Compound  Functional  Electronic density of states near the Fermi level (within about 0.2 eV) [states/eV per atom]  Fermi velocity averaged over the Fermi surface [10⁵ m/s]  ħω_p (directional average) [eV]  Bare in-plane plasma frequency ω_p,ab [eV]  Bare c-axis plasma frequency ω_p,c [eV]  Directionally averaged resistivity–mean free path product [10⁻¹⁶ Ω m²]
MoSi2-type Ti2Zn  r2SCAN  0.840  3.050  3.875  4.053  3.492  11.04